Simulation summary

With DFT (r2SCAN), we obtain for TbCuAl (P-62m) a mean Bader effective charge QB of Tb of 1.42 e, a mean Bader effective charge QB of Cu of -1.71 e and a mean Bader effective charge QB of Al of 0.29 e.

Calculations on CaRh2GaP (I4mm) with DFT (r2SCAN) yield a mean Bader effective charge QB of Ca of 1.42 e, a mean Bader effective charge QB of Rh of -0.54 e, a mean Bader effective charge QB of Ga of 0.17 e and a mean Bader effective charge QB of P of -0.51 e.

With DFT (r2SCAN), we obtain for Y5RhSe4 (I4/mmm) a mean Bader effective charge QB of Y of 1.70 e, a mean Bader effective charge QB of Rh of -2.16 e and a mean Bader effective charge QB of Se of -1.59 e.

With DFT (r2SCAN), we obtain for Mg2ZnAl3 (R-3m) a mean Bader effective charge QB of Mg of 1.54 e, a mean Bader effective charge QB of Zn of -1.42 e and a mean Bader effective charge QB of Al of -0.55 e.

Calculations on AgCuCl6 (P-1) with r²SCAN+rVV10 yield a mean Bader effective charge QB of Ag of 0.81 e, a mean Bader effective charge QB of Cu of 0.99 e and a mean Bader effective charge QB of Cl of -0.30 e.

With r²SCAN+U, we obtain for TlAgNpCl6 (P-31c) a mean Bader effective charge QB of Tl of 0.81 e, a mean Bader effective charge QB of Ag of 0.64 e, a mean Bader effective charge QB of Np of 2.36 e and a mean Bader effective charge QB of Cl of -0.64 e.

Calculations on Mg2Co5B4 (Fmmm) with DFT (r2SCAN) yield a mean Bader effective charge QB of Mg of 1.66 e, a mean Bader effective charge QB of Co of -0.31 e and a mean Bader effective charge QB of B of -0.44 e.

Calculations on Ru2AlSb (Fm-3m) with DFT (r2SCAN) yield a mean Bader effective charge QB of Ru of -1.19 e, a mean Bader effective charge QB of Al of 1.92 e and a mean Bader effective charge QB of Sb of 0.46 e.

Calculations on HfZr4Ru5 (P4/mmm) with DFT (r2SCAN) yield a mean Bader effective charge QB of Hf of 1.57 e, a mean Bader effective charge QB of Zr of 1.55 e and a mean Bader effective charge QB of Ru of -1.56 e.

Calculations on Eu2NiRhIn4 (Amm2) with DFT (r2SCAN) yield a mean Bader effective charge QB of Eu of 1.25 e, a mean Bader effective charge QB of Ni of -0.77 e, a mean Bader effective charge QB of Rh of -1.16 e and a mean Bader effective charge QB of In of -0.14 e.

Calculations on YTa6C3S6 (C2/m) with DFT (r2SCAN) yield a mean Bader effective charge QB of Y of 2.02 e, a mean Bader effective charge QB of Ta of 1.84 e, a mean Bader effective charge QB of C of -2.04 e and a mean Bader effective charge QB of S of -1.16 e.

With r²SCAN+rVV10, we obtain for RbTlIBr (P4/mmm) a mean Bader effective charge QB of Rb of 0.81 e, a mean Bader effective charge QB of Tl of 0.65 e, a mean Bader effective charge QB of I of -0.72 e and a mean Bader effective charge QB of Br of -0.75 e.

With r²SCAN+rVV10, we obtain for C30H26F8N4O2 (P-1) a mean Bader effective charge QB of C of 0.26 e, a mean Bader effective charge QB of H of 0.13 e, a mean Bader effective charge QB of O of -1.20 e, a mean Bader effective charge QB of N of -0.82 e and a mean Bader effective charge QB of F of -0.68 e.

Calculations on Ba2Pd6GaBi (C2/m) with DFT (r2SCAN) yield a mean Bader effective charge QB of Ba of 1.34 e, a mean Bader effective charge QB of Pd of -0.50 e, a mean Bader effective charge QB of Ga of 0.40 e and a mean Bader effective charge QB of Bi of -0.07 e.

Calculations on LiTl2USe4 (P2/m) with r²SCAN+rVV10 yield a mean Bader effective charge QB of Li of 0.90 e, a mean Bader effective charge QB of Tl of 0.55 e, a mean Bader effective charge QB of U of 1.97 e and a mean Bader effective charge QB of Se of -1.00 e.

With DFT (r2SCAN), we obtain for SrPdSn6 (Amm2) a mean Bader effective charge QB of Sr of 1.35 e, a mean Bader effective charge QB of Pd of -0.74 e and a mean Bader effective charge QB of Sn of -0.10 e.